r2SCAN on r2SCAN+rVV10 geometries run on O-covered Ir(111) (0.25 ML, fcc sites, 2×2), surface Ir atom (bonded to 9 Ir, and to O of the adsorbate; 1.2 Å below the adsorbate-free surface's top heavy atom) beside intact adsorbed MoO2Cl2, 0.98 nm⁻² coverage (remark: a bond of the surface opens) finished: Bader effective charge of iridium in the ground state = 0.20 e, Bader charge of Ir with the core hole (hole charge included) = 0.03 e